Simulation summary

Crystal & Space group & Functional & Remark & Energy of mixing ΔE_mix (reference states: Hg2NCl and Hg2NI, both in space group P63/mmc) [meV atom⁻¹] \\
\hline
ordered Hg2NI0.25Cl0.75 & P-3m1 & PET-OMat-S (machine-learned potential) & doubtful: the cell and its end members may not have kept one structure & 4.566 \\